Computed values

## Rh-Pt-Ni-Al compound RhPtNiAl3 [P4mm, No. 99]
PET-OMat-S (machine-learned potential) results
compression modulus: 175 GPa

## FeSeS [Pmn2_1, No. 31]
GGA-PBEsol results
atomic volume: 14 Å^3/atom